Computed values

At the rev-vdW-DF2 level, AlCl3* → AlCl2* + Cl* on Al/Co-terminated CoAl(110) with 6.6 Cl/nm² preadsorbed (in-plane cell area 0.91 nm²) (remark: the saddle has no imaginary mode on a rigid slab; the layer rearranges into a higher form than its reference, and a lower one may exist) shows a d(Al–Cl) at the transition state for the bond being cleaved of 3.19 Å, a q_Bader(ads) at the TS of -0.29 e and a ZPE(TS) − ZPE(reactant state) of -0.01 eV.